Computed values

B45N40H15 glass (mass density 2.411 g cm⁻³) was studied in r2SCAN+rVV10 (remark: a learned potential made the glass), where its Cahill-Pohl lower limit to the thermal conductivity at 300 K equals 1.9 W m⁻¹ K⁻¹, its high-temperature limit of the Cahill-Pohl minimum thermal conductivity equals 3.6 W m⁻¹ K⁻¹, its longitudinal speed of sound equals 11.3 km s⁻¹ and its transverse sound velocity v_t equals 6.50 km s⁻¹.

Within r2SCAN with HSE06's shift, 94.7SiO2–5.3P2O5 glass (mol%) (remark: a learned potential made the glass) is found to have a computed Tauc bandgap E_g of 8.060 eV and a RI at 633 nm of 1.489.

53.8ZrO2–38.7TiO2–7.5Bi2O3 glass (mol%) was studied in r2SCAN+rVV10 (remark: a learned potential made the glass), where its Cahill-Pohl lower limit to the thermal conductivity at 300 K equals 1.0 W m⁻¹ K⁻¹, its high-temperature limit of the Cahill-Pohl minimum thermal conductivity equals 1.1 W m⁻¹ K⁻¹, its longitudinal speed of sound equals 5.46 km s⁻¹ and its transverse sound velocity v_t equals 2.84 km s⁻¹.

Within r2SCAN+rVV10, amorphous In46Ga37Sn17 oxide (remark: a learned potential made the glass) is found to have a specific heat capacity in the harmonic approximation at 500 K of 0.467 J/(g K) and a specific heat capacity in the harmonic approximation at 600 K of 0.481 J/(g K).